DFT-LDA predicts that a neutral Cd vacancy (V_Cd) (site 4 of 6) in Cd₆SSe₅ (Cm) (24-atom supercell, elemental reference states) (remark: doubtful) has a formation energy of 3.37 eV.

DFT-LDA predicts that neutral Se on the S site (Se_S) (site 2 of 2) in ordered MgS₀.₅Se₀.₅ (R3m) (32-atom supercell, elemental reference states) (remark: doubtful: it includes the strain energy of another functional's geometry) has a formation energy of 0.45 eV.

SCAN predicts that a neutral W vacancy (V_W) (site 3 of 3) in W₃MoS₇Se (P3m1) (48-atom supercell, elemental reference states) (remark: doubtful: it includes the strain energy of another functional's geometry) has a formation energy of 6.25 eV.

SCAN gives a neutral P vacancy (site 2 of 4) in In5P4As (Cm) (30-atom cell, from the pure elements) (remark: doubtful: it includes the strain energy of another functional's geometry) a formation energy of 2.89 eV.

DFT-LDA predicts that a neutral O vacancy (next to 3 Be and 1 Zn) in BeZnO2 (P3m1) (36-atom cell, from the pure elements) (remark: doubtful: it includes the strain energy of another functional's geometry) has a formation energy of 5.87 eV.

DFT-LDA gives a neutral O vacancy (V_O) (site 1 of 6) in MgCdZn₄O₆ (P3m1) (36-atom supercell, elemental reference states) a formation energy of 2.04 eV.

MACE-MPA-0 (machine-learned potential) predicts that neutral In on the Sb site (In_Sb) in InGaPSb (P3m1) (36-atom supercell, elemental reference states) has a formation energy of 0.98 eV.

MACE-MPA-0 (machine-learned potential) predicts that a neutral native Se interstitial (Seᵢ) in Zn₆S₅Se (P3m1) (36-atom supercell, elemental reference states) has a formation energy of 2.46 eV.